DFT results

With DFT (r2SCAN), we obtain for Cu$_3$In (10-10) in P6$_3$/mmc, #194 a surface energy per unit area of 0.98 J m-2.
With r²SCAN+rVV10, we obtain for the (001) surface of Bi2O2(SO4) in C2/c a surface energy per unit area of 0.64 J m-2.
Calculations on the (010) surface of Sc8As4Se3 in C2/m with DFT (r2SCAN) yield a surface energy per unit area of 0.67 J m-2.
With DFT (r2SCAN), we obtain for the (211) surface of Zr2Co2Zn in P4/mbm a surface energy per unit area of 1.88 J m-2.
Calculations on the (100) surface of Tl4SeI2 in Pbam with r²SCAN+rVV10 yield a surface energy per unit area of 0.24 J m-2.
Calculations on MnCo$_2$Ga$_4$ (01-18) in R-3m, #166 with DFT (r2SCAN) yield a surface energy per unit area of 1.53 J m-2.
Calculations on CaMg$_3$O$_4$ (010) in Cmmm, #65 with DFT (r2SCAN) yield a surface energy per unit area of 0.91 J m-2.
Calculations on a (011) slab of gunningite (ZnSO$_4$·H$_2$O) with r²SCAN+rVV10 yield a surface energy per unit area of 0.54 J m-2.
Calculations on the (103) surface of Cr3MnAl2 in P4mm with DFT (r2SCAN) yield a surface energy per unit area of 1.88 J m-2.
With DFT (r2SCAN), we obtain for the (10-17) surface of Ru5ZnSi4 in R-3m a surface energy per unit area of 2.20 J m-2.
Calculations on the (001) surface of MoMn2P12 in C2/c (no spin) with DFT (r2SCAN) yield a surface energy per unit area of 1.62 J m-2.
Calculations on a (041) slab of gypsum (CaSO$_4$·2H$_2$O) with r²SCAN+rVV10 yield a surface energy per unit area of 0.41 J m-2. In the lab, CaSO4(H2O)2 (gypsum, C2/c) shows a mean surface energy of 0.04 J/m² (powder).
Calculations on the (100) surface of Cd2ZnTe2Se in Cmc21 with r²SCAN+rVV10 yield a surface energy per unit area of 0.37 J m-2.
With DFT (r2SCAN), we obtain for Sr$_2$AuIn$_5$ (150) in Cmcm, #63 (remark: perhaps lowered by a distortion) a surface energy per unit area of 0.55 J m-2.
Calculations on GdCoC (100) in P4$_2$/mmc, #131 with DFT (r2SCAN) yield a surface energy per unit area of 2.27 J m-2.
With DFT (r2SCAN), we obtain for La$_3$AlS$_6$ (131) in Cmc2$_1$, #36 a surface energy per unit area of 0.64 J m-2.